r2SCAN+D3(BJ) run on Ti2PdS6 (space group P-1), two-dimensional crystal, 2-layer finished: electron affinity = 5.33 eV
r2SCAN+rVV10 run on In3Al2N2P3 (space group Imm2), (010) surface, 5.8 Å film finished: electron affinity = 4.43 eV
WC run on In4GaAs5 (space group I-4), (100) facet, 9.5 Å thick film finished: electron affinity = 3.69 eV
HISS run on Sc2O2ClBr (space group Pmm2), two-dimensional crystal, 1L (remark: doubtful) finished: electron affinity = 3.10 eV
BEEF-vdW run on Al6P5Sb (space group C2), (100) surface, 17.7 Å film finished: electron affinity = 4.57 eV
HSE06 run on TiS2, sheet finished: electron affinity = 5.51 eV
r2SCAN run on ScTiTaO6 (space group P42nm), (100) facet, 9.4 Å thick film finished: electron affinity = 4.77 eV
HSE12 run on α-cristobalite BeF2 (space group P41212), (001) facet, 8.3 Å thick film finished: electron affinity = 1.86 eV
PBEsol run on Sc2GeTe4 (space group I-4m2), (100) surface, 5.8 Å film finished: electron affinity = 4.28 eV
HISS+SOC run on RbZnP (space group P-6m2), (11-20) facet, 8.1 Å thick film finished: electron affinity = 1.73 eV
optB88-vdW run on SrS3 (space group Aea2), (100) facet, 13.5 Å thick film finished: electron affinity = 3.79 eV
r2SCAN run on SrTiN2, (100) film, about 10 Å thick, with Hf for the outermost Ti finished: electron affinity = 1.69 eV
PBEsol run on Na2TlPO4 (space group I-42m), (100) facet, 14.1 Å thick film finished: electron affinity = 3.28 eV
LDA run on PbSnS2 (space group C2/m), (010) facet, 4.1 Å thick film finished: electron affinity = 3.66 eV
PBEsol run on Al2NP (space group Cm), (010) facet, 8.7 Å thick film finished: electron affinity = 4.19 eV
r2SCAN+rVV10 run on HPbOI (space group C2/m), two-dimensional crystal, 3-layer finished: electron affinity = 3.50 eV
PBEsol run on LaTaO4 (space group I41/a), (101) facet, 14.6 Å thick film finished: electron affinity = 1.09 eV
LDA run on Rb2MnHgCl6 (space group Fm-3m), (100) facet, 7.2 Å thick film (remark: not the ground state; doubtful: the run may have ended in a false, metastable or unconverged electronic or spin state) finished: electron affinity = 5.15 eV
HSE06@PBE run on Pb4S2SeTe (space group C2/m), (100) facet, 7.0 Å thick film finished: electron affinity = 4.62 eV
HISS run on Rb3LuF6 (space group C2/m), (010) facet, 6.6 Å thick film finished: electron affinity = 1.10 eV
HSE06 run on FrRuF6 (space group R-3m), (11-20) facet, 12.2 Å thick film finished: electron affinity = 5.82 eV
HISS run on BaAl2S4, (100) film, about 8 Å thick (on the ordered crystal's own axes) finished: electron affinity = 2.40 eV
LDA run on ScAgF4 (space group P21/c), (010) facet, 7.8 Å thick film finished: electron affinity = 4.42 eV
HSE06 run on Mn2SnS6 (space group C2/m), sheet, 1 layer finished: electron affinity = 5.39 eV